Computed values

Nb Σ3(112) with B / PBE / excess energy per unit grain boundary area -0.028 J/m^2 / solute segregation energy -0.427 eV per solute / segregation energy of the most weakly bound solute -0.427 eV / GB excess volume 0.336 Å